{"compound": "K2GaCl5", "space_group": "C2/c, #15", "method": "r2SCAN+rVV10", "density [g/cm³]": 2.54, "energy above competing phases [meV/atom]": 88, "cohesive energy [eV/atom]": 3.26}
{"compound": "TiVNi2Si2", "space_group": "P21/m", "method": "r²SCAN", "density [g/cm³]": 6.01, "energy above competing phases [meV/atom]": 2, "cohesive energy [eV/atom]": 5.41, "states at Fermi level [per eV per atom]": 0.32}
{"compound": "Cs2Be3S4", "space_group": "Ibam, #72", "method": "GGA-PBE", "density [g/cm³]": 3.53, "cohesive energy [eV/atom]": 3.86}
{"compound": "IrTeBr", "space_group": "P-3m1, #164", "method": "r2SCAN+D4", "density [g/cm³]": 8.72, "energy above competing phases [meV/atom]": 32}
{"compound": "U2TaC3", "space_group": "P-3m1, #164", "method": "r²SCAN", "density [g/cm³]": 14.17, "energy above competing phases [meV/atom]": 38, "cohesive energy [eV/atom]": 7.40, "states at Fermi level [per eV per atom]": 0.66}
{"compound": "V7S8", "space_group": "P-3m1", "system": "no spin", "expt.": "V7S8 (eliopoulosite, P3221): density 4.545 g/cm³ (single crystal, natural, about 6% Ni, Fe, Co, Mo for V, X-ray density)", "method": "GGA-PBE", "density [g/cm³]": 4.82, "cohesive energy [eV/atom]": 5.06, "states at Fermi level [per eV per atom]": 0.90}
{"compound": "NaOH·2H2O", "space_group": "Pmm2, #25", "method": "r2SCAN+rVV10", "density [g/cm³]": 1.66, "energy above competing phases [meV/atom]": 31, "cohesive energy [eV/atom]": 3.57}
{"compound": "ordered AcZr0.5Ti0.5O3", "space_group": "P21/c, #14", "method": "r²SCAN", "density [g/cm³]": 8.11, "energy above competing phases [meV/atom]": 65, "cohesive energy [eV/atom]": 6.93, "states at Fermi level [per eV per atom]": 0.04}
{"compound": "LiCu3ZrSe4", "space_group": "P-43m", "method": "r2SCAN+rVV10", "density [g/cm³]": 5.21, "energy above competing phases [meV/atom]": 50, "cohesive energy [eV/atom]": 4.23}
{"compound": "PrPd2Si2", "space_group": "I4/mmm, #139", "method": "GGA-PBE", "density [g/cm³]": 7.51, "energy above competing phases [meV/atom]": -80, "states at Fermi level [per eV per atom]": 0.46}
{"compound": "Sr5BiNi2O10", "space_group": "I4/mmm, #139", "method": "r²SCAN", "density [g/cm³]": 6.23, "energy above competing phases [meV/atom]": 45, "cohesive energy [eV/atom]": 4.92, "states at Fermi level [per eV per atom]": 0.06}
{"compound": "Cs2HgPdF6", "space_group": "P4/mmm, #123", "method": "r²SCAN", "density [g/cm³]": 6.33, "cohesive energy [eV/atom]": 3.29}